Computed values

Rb3K3CoF8 (R-3m)
functional: HSE06 hybrid DFT
calculated electronic band gap: 4.29 eV

O12Pb4TiZr3 (#8)
functional: GW (G0W0 from r²SCAN)
calculated electronic band gap: 4.38 eV

Ba2C3CeFO9 (#11)
functional: HSE06 hybrid DFT
calculated electronic band gap: 4.75 eV

SrNi4GeP2 (P4/mmm)
functional: HSE06 hybrid DFT
calculated electronic band gap: 0.00 eV